First-principles data

AlF* on Ir(111), 1.03 nm² of surface per periodic cell / r2SCAN+rVV10//rev-vdW-DF2 (remark: not checked against measurements; lies above a mixture of thinner and denser layers in rev-vdW-DF2) / average E_ads at 5.8 adsorbates/nm², negative for exothermic adsorption -4.27 eV / average E_ads at 9.7 adsorbates/nm², negative for exothermic adsorption -4.20 eV
gas-phase DEA reaction YOBr + e⁻ → YO + Br⁻ / B2GP-PLYP-D3(BJ)//ωB97X-D3(BJ) (remark: not checked against measurements) / thermodynamic threshold (T = 0 K) 0.89 eV
amorphous Si3N4 with 4.3 NH2 and 4.3 NH per nm², methoxo(methyl)bis(methylcyclopentadienyl)hafnium adsorbed on a full inhibitor layer of acetic acid (bound by AcOH + NH2* → C2H3O2* + NH3; 4.3 per nm²), 1.16 nm² cell / r2SCAN+rVV10 (remark: one patch of a glass that a learned potential made; the slab has a lower form) / nearest-neighbor distance from the molecule's H to inhibitor O 2.47 angstrom / height of the precursor Hf atom above the topmost heavy atom of the undisturbed layer 2.3 angstrom / total Bader charge of the adsorbed molecule 0.02 e
the aqueous equilibrium [SbCl3(OH)]⁻ + Cl⁻ + H⁺ ⇌ [SbCl4(H2O)]⁻ / ωB97M-V/SMD//B3LYP-D4 with 12 explicit outer waters plus a DLPNO-CCSD(T) correction found without them (remark: not checked against measurements, and ωB97M-V/SMD's mean absolute error on binding constants is 1.8 log units) / log_10 K (25 °C) -1.1
gas-phase reaction GeCl3(OSiH3) → GeCl2(OSiH3) + Cl / PBE0-D3(BJ) / enthalpy of bond dissociation at 298 K 372.9 kJ mol⁻¹ / reaction entropy at 298 K and 1 bar 135 J/(mol K)
loss of a C atom from CCCC* to the Rh(211) surface, leaving CCC* + C* / harmonic transition-state theory on rev-vdW-DF2 (remark: this method missed its lab check on barriers) / base-10 logarithm of the forward reaction rate constant in s⁻¹ at 200 °C 1.4 / base-10 logarithm of the forward reaction rate constant in s⁻¹ at 300 °C 3.5 / base-10 logarithm of the forward reaction rate constant in s⁻¹ at 400 °C 5.0 / common logarithm of the rate constant of the back reaction in s⁻¹ per site, at 300 °C and unit coverages 0.6
gas-phase reaction Ti(NHtBu)(NMe2)3 → Ti(NH2)(NMe2)3 + Me2C=CH2 / ωB97M(2)//PBE0-D3(BJ) (remark: not checked against measurements) / one-step enthalpic barrier at 298 K 285.3 kJ mol⁻¹
hydroxylated m-ZrO2(-111) slab carrying 4.5 bridging OH per nm², reaction Hf(NMe2)4 → Hf(NMe2)3* + NMe2* (Hf(NMe2)4 = tetrakis(dimethylamido)hafnium), 1.33 nm² periodic slab, gas held at 10 Pa / transition-state theory on HSE06-D3(BJ)//r2SCAN+rVV10 (remark: r2SCAN+rVV10 missed its lab check on sticking probabilities; includes a rearrangement of the surface; with estimated vibrations) / log10 of the first-order rate constant for reaction of the adsorbed species, in s⁻¹, at 250 °C 0.7
wurtzite AlN (space group No. 186), P_Al center, charge -1, spin 1/2, about Cs symmetry, nucleus: N with 1 P at 1.77 Å and 3 Al at 1.88 to 1.95 Å, 1.77 Å from the atom with the most spin, mean of 2 alike / HSE06 (remark: this charge is never the stable one) / p-orbital spin population in the atom's PAW sphere 0.024 electrons
Cl at an interstitial site in amorphous In-Ga-Zn oxide (In:Ga:Zn = 3:2:1 at. ratio), charge -1, as a chloride ion, with Cl bonded to In at 2.66 Å, In at 2.75 Å / r2SCAN (remark: a learned potential made the glass) / highest harmonic vibrational frequency of the defect atoms (host fixed) 218 cm⁻¹ / AIM charge q(Cl) of that atom -0.70 e
dissociation of AlCl2(NCO) into AlCl(NCO) and Cl in the gas phase / PBE0-D3(BJ)//ωB97X-D3(BJ) (remark: not checked against measurements) / BDE at 0 K 4.89 eV
palladium–silver neutral-atom pair in isolation, energies in the center-of-mass system, collision at zero impact parameter, lowest state found / scalar-relativistic Hartree-Fock (remark: not checked against measurements) / classical turning point at 1 eV 2.181 angstrom / classical turning point at 3 eV 2.000 angstrom / classical turning point at 10 eV 1.746 angstrom / classical turning point at 30 eV 1.491 angstrom / classical turning point at 100 eV 1.198 angstrom / classical turning point at 300 eV 0.939 angstrom